Calculated properties

Task: estimate the rev-vdW-DF2 result for Sc in place of one Ni atom 0.3 Å below the Ni/Si-terminated NiSi(111) surface (axes b < a < c, Sc relaxes off the site) (remark: this method missed its lab check on pure metals; a host atom moved far off its site).
Answer: substitution energy (Sc taken from solid Sc, Ni returned to ferromagnetic solid Ni) -0.18 eV

Task: estimate the r2SCAN on HSE06 geometries result for a defect pair of a S dopant on an O site and a Zn dopant on a Ga site (S<sub>O</sub>–Zn<sub>Ga</sub>) in β-gallia (charge 0, spin 1/2, on the Ga site with 4 O at a mean 1.84 Å and the O site with 3 Ga at a mean 1.91 Å, about Cs symmetry, nucleus: O with 2 Ga at 1.81 to 1.87 Å and 1 Zn at 1.87 Å, 3.02 Å from the atom with the most spin, mean of 2 alike) (remark: this charge is never the stable one; in a test radical the isotropic part was over 25% off the all-electron value).
Answer: isotropic ¹⁷O hyperfine coupling a -10.7 MHz and axial ¹⁷O hyperfine coupling b (A∥ = a + 2b) -8.28 MHz

Q: What does CCSD(T)//ωB97X-D3(BJ) give for gaseous SnCl2(SMe2) (name: dichloro(dimethyl sulfide)tin) (remark: not checked against measurements)?
A: The vertical ionization energy is 8.98 eV, the adiabatic ionization energy is 8.55 eV, the adiabatic electron affinity (the anion is in loosely held pieces) is 1.10 eV and the anion vertical detachment energy (the anion is in loosely held pieces) is 2.01 eV.

Task: estimate the rev-vdW-DF2 result for a Ta(CH<sub>3</sub>)<sub>3</sub>Cl<sub>2</sub> adsorbate on Si-terminated TaSi<sub>2</sub>(10-12) bearing 13.8 H atoms nm⁻² (1.53 nm² cell).
Answer: Ta-C bond length within the adsorbate 2.15 Å and longest Ta-Cl bond length within the adsorbate 2.34 Å

Q: What does r2SCAN+rVV10 give for the etch step (*Si)2(*SiH)SnH + H(g) → (*Si)2SnH2 + *SiH• (H• breaking the Sn-Si dimer bond, from the Sn side; Sn in place of the reacting Si atom) on (2×1)-reconstructed Si(100) surface with each dimer atom capped by a single H (1.18 nm² cell) (remark: not checked against measurements)?
A: The reaction energy (from the separated reactants to the product) is -0.98 eV.

Task: estimate the ωB97M-V/SMD//B3LYP-D4 with no outer waters result for the aqueous equilibrium [Ti(H2O)6]³⁺ + C2H4NO2⁻ ⇌ [Ti(C2H5NO2)(OH)(H2O)4]²⁺ + H2O (ligand, in any protonation state: glycinate) (remark: this method missed its lab check; the method's mean absolute error on like measurements is 9.3 log units).
Answer: log10 of the binding constant at 25 °C 22.0 and standard Gibbs energy of reaction at 25 °C -125.5 kJ/mol

Q: What does rev-vdW-DF2//r2SCAN+rVV10 give for the removal of one surface atom as NH3(g) on β-Si3N4(10-10) with 4.5 NH2 and 4.5 NH per nm², after adsorbing 0.8 HF per nm² (1.32 nm² cell) (remark: not checked against measurements; an upper bound)?
A: The removal energy (at the easiest site found, with any ligands taken from the surface) is 0.43 eV.

Q: What does rev-vdW-DF2 give for a bilayer of boron phosphide on WSSe (Se-W-S from the bottom) in AbA Cb stacking (sites lettered from the bottom, anions in capitals, strained to a common lattice) (remark: not checked against measurements)?
A: The valence band maximum relative to the vacuum above is -5.362 eV and the conduction band minimum relative to the vacuum above is -4.430 eV.

Task: estimate the r2SCAN+rVV10//rev-vdW-DF2 result for CH2CCH2O adsorbed on Co(0001) (remark: the same calculation in rev-vdW-DF2 missed its lab check).
Answer: formation energy (against CH4(g), H2O(g) and H2(g)) 3.35 eV

Q: What does r2SCAN+rVV10 give for the reaction Te-O + NH3 → Te-NH2 + H-O of one molecule with one Te-O bond in TeO<sub>2</sub> with an amorphous structure (at one 1.99 Å bond picked as typical, with the attacked Te bonded to 4 O, and the leaving O to 2 Te at an angle of 123° to the bond, in the product) (remark: a learned potential made the glass; other bonds change too; the attacked bond doesn't fully break)?
A: The Bader charge of the attacked Te is 2.25 e, the Bader charge of the leaving O is -1.27 e, the Bader charge of the molecule's N is -1.32 e and the Bader charge of the transferred H is 0.65 e.

Task: estimate the harmonic transition-state theory on RPBE//rev-vdW-DF2 result for Zr(C<sub>2</sub>H<sub>5</sub>)Br<sub>3</sub>(ads) → Zr(C<sub>2</sub>H<sub>4</sub>)Br<sub>3</sub>(ads) + H(ads) on Al-terminated D023-ZrAl<sub>3</sub>(110) (remark: the barrier may be too low, as DFT didn't follow the whole path).
Answer: log10 of the forward rate constant in s⁻¹ (200 °C) 7.3, log10 of the forward rate constant in s⁻¹ (300 °C) 8.3, log10 of the forward rate constant in s⁻¹ (400 °C) 9.0 and log10 of the backward rate constant in s⁻¹ (300 °C, per site at unit coverages) 7.8

Q: What does rev-vdW-DF2//r2SCAN+rVV10 give for the etch step *Mg + *OH + HI(g) → *Mg-I + H2O(g) (HI turning OH into H2O) on hydroxylated MgO(111) surface carrying 13.1 bridging OH groups per nm² (0.91 nm² cell) (remark: not checked against measurements)?
A: The reaction energy (from the separated reactants to the separated products) is -0.37 eV.

Q: What does HSE06 on r2SCAN geometries give for an O atom (bonded to 2 In and 2 Zn at 1.91 to 2.42 Å) in amorphous In-Zn oxide (In:Zn = 1:1) (defect-free, quenched sample 7) (remark: such values missed their lab check; a learned potential made the glass)?
A: The quadrupole coupling C_Q of ¹⁷O is 2.63 MHz.

Q: What does r²SCAN give for a defect pair of a Hf dopant on an In site and the O self-interstitial (Hf<sub>In</sub>–O<sub>i</sub>) in bixbyite indium sesquioxide (charge -1, C1 symmetry, local vibrational mode: the highest of 5)?
A: The share of the mode's kinetic energy (on an O 2.49 Å from the defect's O) is 0.37, the share of the mode's kinetic energy (on the defect's O) is 0.34, the share of the mode's kinetic energy (on an O 2.58 Å from the defect's O) is 0.09, the share of the mode's kinetic energy (on an O 2.55 Å from the defect's O) is 0.06, the share of the mode's kinetic energy (on an O 2.46 Å from the defect's O) is 0.03 and the share of the mode's kinetic energy (on a nearby O) is 0.02.

Q: What does GGA-PBEsol give for the band of the antisymmetric Mo-O stretch of O bonded to two Hf and Mo (mixed with the symmetric Hf-O stretch of O bonded to two Hf and Mo; the lower in wavenumber of 2 such; one mode per cell) at the reacting site after the step O-H* + O-MoO2Cl* → (O)2MoO2* + HCl (earlier: MoO2Cl2 binds at O-H and loses Cl as HCl) on hydroxylated monoclinic HfO<sub>2</sub>(001) slab carrying 7.6 bridging OH groups per square nanometer (1.1 nm² cell) (remark: the product may have lower forms)?
A: The mean length of the stretching bonds is 1.981 Å.

Q: What does r2SCAN + transition-state theory with a kT/h prefactor give for a Si dangling bond (backed by two Si and one Ge, a centre of the Pb family) near the interface of SiO<sub>2</sub> on strained Si<sub>0.5</sub>Ge<sub>0.5</sub>(001), lattice-matched in-plane to Si (0.9 Å into the Si0.5Ge0.5 from interface 1, total charge 0, reaction: Si-F + H2O → Si-OH + HF) (remark: one path at one site in one model; the reactants have a lower arrangement; not checked against measurements)?
A: The log10 of the zero-point-corrected forward rate per second (at 125 °C) is 2.8 and the log10 of the zero-point-corrected forward rate per second (at 400 °C) is 7.2.

Q: What does r2SCAN on HSE06 geometries give for a defect pair of a Ga antisite on the As site and a Ga antisite on the As site (Ga<sub>As</sub>–Ga<sub>As</sub>) in GaAs (gallium(III) arsenide) (charge -1, spin 1/2, about C1 symmetry) (remark: sensitive to the k-mesh)?
A: The net spin on all the As atoms is 0.45 electrons and the net spin on all the Ga atoms is 0.55 electrons.

Task: estimate the rev-vdW-DF2 result for the reaction IrCl(CO)3* → IrCl(CO)2* + CO* on Si-terminated IrSi(011) (axes b < a < c) precovered with 7.6 CH3 per nm² (1.57 nm² cell) (remark: this method missed its lab check on clean surfaces' barriers; the layer rearranges into a higher form than its reference, and a lower one may exist; it binds differently on the clean surface).
Answer: energy of the transition state less that on the clean surface, both relative to the gas 3.15 eV

Task: estimate the r2SCAN+rVV10 result for the band of the symmetric C-H stretch of CH3 bonded to three Mo (one mode per cell) at the reacting site after the step NMe2* → NMe* + CH3* (earlier: NMe2 is adsorbed alone) on Mo(110) with no preadsorbed species (1.1 nm² cell) (remark: such values missed their lab check in r2SCAN+rVV10; the product may have lower forms).
Answer: harmonic wavenumber 2736 cm-1, anharmonic wavenumber (Morse estimate) 2582 cm-1 and harmonic wavenumber with D in place of H 1970 cm-1

Q: What does ωB97M-V/SMD//B3LYP-D4 give for Si–Si bond rupture in aqueous medium with F⁻ as the etching species (silicon represented by the cluster SiH(SiH<sub>3</sub>)<sub>2</sub>–SiH<sub>3</sub>) (2 further explicit waters, etchant at 1 mol/L, associative path) (remark: this method missed its lab check)?
A: The electronic energy of the reactant complex relative to the separated reactants is -30.1 kJ/mol, the electronic energy of the first transition state relative to the separated reactants (Si-F forms) is -6.4 kJ/mol, the electronic energy of the first intermediate relative to the separated reactants (adduct) is -14.3 kJ/mol, the electronic energy of the second transition state relative to the separated reactants (Si-Si breaks) is 44.1 kJ/mol, the electronic energy of the second intermediate relative to the separated reactants (with the bond broken and a new group on the center) is 36.2 kJ/mol and the electronic energy of the third transition state relative to the separated reactants (Si-O forms and H transfer) is 51.4 kJ/mol.

Q: What does G0W0@ωB97X-D3(BJ)//ωB97X-D3(BJ) give for gaseous IrF (name: iridium monofluoride) (remark: not checked against measurements)?
A: The binding energy of occupied level 1 (counted from the highest, with levels of like energy grouped) is 8.8 eV, the binding energy of occupied level 2 (counted from the highest, with levels of like energy grouped) is 9.2 eV, the binding energy of occupied level 3 (counted from the highest, with levels of like energy grouped) is 9.5 eV, the binding energy of occupied level 4 (counted from the highest, with levels of like energy grouped) is 9.7 eV, the binding energy of occupied level 5 (counted from the highest, with levels of like energy grouped) is 10.2 eV and the binding energy of occupied level 6 (counted from the highest, with levels of like energy grouped) is 10.5 eV.

Q: What does transition-state theory on RPBE-D3(0) on r2SCAN+rVV10 geometries give for one phosphorus atom on suspended defect-free monolayer 1H-WS<sub>2</sub> (remark: not checked against measurements; the atom probably desorbs more easily than it passes; rough, by a factor of ten or more; no tunnelling)?
A: The log10 of the rate of crossing the barrier through the sheet in s⁻¹ (from where it lands, 25 °C) is -58.7 and the log10 of the rate of crossing the barrier through the sheet in s⁻¹ (from where it lands, 400 °C) is -19.6.

Task: estimate the LAK on r2SCAN geometries result for an O atom (bonded to 3 Ga; 2.50 Å from the defect) at an O vacancy with one H 4.3 Å away (charge +1; as H on metal; the missing O was bonded to 3 Ga and 1 Zn; the metals nearest to the vacant site are Ga at 2.1 Å, Zn at 2.2 Å, Ga at 2.4 Å, Ga at 2.5 Å and Ga at 3.1 Å) in low-density amorphous InGaZnO<sub>4</sub> (5.53 g/cm³) (remark: such values missed their lab check; a learned potential made the glass; the structure isn't a minimum in HSE06).
Answer: quadrupole coupling C_Q of ¹⁷O 5.12 MHz

Q: What does ωB97X-D3(BJ) give for the product complex of the gas-phase reaction Mo(N(CH3)2)4 + Si(NH2)4 → Mo(N(CH3)2)3(NH2) + Si(NH2)3(N(CH3)2) (singlet; second reactant: a molecular model of an amino group; surface modeled: silicon nitride) (remark: spin-contaminated)?
A: The Si-N distance (bond that the reaction forms) is 1.72 Å and the Si-N Mayer bond order (bond that the reaction forms) is 1.11.